Task: estimate the HSE06@PBE result for SnGeSi₂O₈ (Cmm2, No. 35) ([100] axis strained uniaxially by -2%).
Answer: theoretical smallest direct gap 4.113 eV

Task: estimate the HSE06@PBE result for Ca₂OF₂ (Cmmm, No. 65) (in the unit cell of Sr₂OF₂).
Answer: theoretical smallest direct gap 4.794 eV